Simulation summary

When a neutral vacant Si site in ordered PtNiGe0.5Si0.5 in P4mm (calculated in a cell of 24 atoms) is calculated with TM, the mean density of states in a window of roughly ±0.4 eV centred on EF is 0.474 states/eV per atom. When magnesium sulphate(100) in I-4 (slab thickness = 13.1 Å) is calculated with r²SCAN, the calculated direct gap Eg,dir is 5.581 eV. When Mn2ZrGe2 in I4/mmm is calculated with PBEsol+DMFT, the largest lasting magnetic moment of any d shell in the paramagnetic regime is 2.423 Bohr magnetons and the maximum instantaneous local moment of a d shell is 2.912 Bohr magnetons. We ran r²SCAN on NbW4(100) in C2/m (slab thickness = 19.4 Å) and found that its γ_surf is 3.8 J/m². We ran MACE-MPA-0 (machine-learned potential) on a neutral vacant Bi site in Sr2AlBiO6 in P21/c (40-atom cell, μi = μi(pure element)) and found that its E_f is 7.6 eV. We ran r²SCAN on Pd4BiAs3(100) in Imm2 (slab thickness = 9.7 Å) and found that its workfunction is 4.7 eV. We ran HSE on GdCu2Ge2(100) in I4/mmm (slab thickness = 8.1 Å) and found that its calculated bandgap energy is 0.0 eV. When Li substituting for Ni in Cs2Ni3S4 in P63/mmc (1 in 12) is calculated with r²SCAN, the lattice parameter a is 5.856 Å, the c-axis lattice parameter is 15.27 Å, the mean distance between the dopant and its 4 nearest neighbours is 2.408 Å and the ΔV_atom/V_atom is 0.688 %. When Sc2Mo2B3 in P-1 is calculated with optB86b-vdW, the mean density of states in a window of roughly ±0.4 eV centred on EF is 0.502 states/eV per atom. We ran r²SCAN on the (100) surface of HfWSi in Pnma (13.8 Å film) and found that its γ_surf is 3.3 J/m². We ran GGA-PBEsol on a neutral vacant Co site (next to 4 Co and 8 Mn) in Mn3Co4Pt in P4mm (calculated in a cell of 32 atoms) (remark: doubtful) and found that its mean density of states in a window of roughly ±0.4 eV centred on EF is 1.368 states/eV per atom, its spin polarisation in the vicinity of the Fermi level is -15.81 %, its net spin magnetic moment per cell is 9.399 Bohr magnetons and its largest single-site spin moment (m_max) is 1.885 Bohr magnetons. We ran r²SCAN on ScTi2Ni3 in P4/mmm and found that its lattice parameter a is 3.042 Å, its c-axis lattice parameter is 9.236 Å, its theoretical density is 6.155 g/cm³, its nearest-neighbor distance averaged over all atoms is 2.570 Å and its mean interatomic distance between scandium and its 14 nearest neighbouring atoms is 2.951 Å. When a (010) slab of calcium zirconium oxide (~10 Å thick, indexed on the ordered crystal's axes, outermost Ca replaced by Sr) is calculated with HSE, the calculated direct gap Eg,dir is 2.171 eV. We ran optB88-vdW on MoCo3(100) in Pmmn (slab thickness = 4.0 Å) and found that its net magnetic moment μ is 0.6 Bohr magnetons per atom. When a neutral vacant Al site in Al2B5N7 in Cm (calculated in a cell of 70 atoms) is calculated with r²SCAN, the net spin magnetic moment per cell is 3 Bohr magnetons and the largest single-site spin moment (m_max) is 0.494 Bohr magnetons. When Y3Sc2(001) in C2/c (slab thickness = 12.4 Å) is calculated with r²SCAN, the γ_surf is 1.3 J/m².